Computed values

At the scalar-relativistic MP2 level, an isolated pair of neutral Al and Tc atoms (lowest electronic state found, head-on collision, by centre-of-mass energy) (remark: not checked against measurements) shows a turning-point distance for a collision energy of 3000 eV of 0.3421 Å.
At the scalar-relativistic LDA level, an isolated pair of neutral Tc and Pb atoms (lowest electronic state found, head-on collision, by centre-of-mass energy) (remark: not checked against measurements) shows a turning-point distance for a collision energy of 300 eV of 0.992 Å, a turning-point distance for a collision energy of 1000 eV of 0.746 Å and a turning-point distance for a collision energy of 3000 eV of 0.547 Å.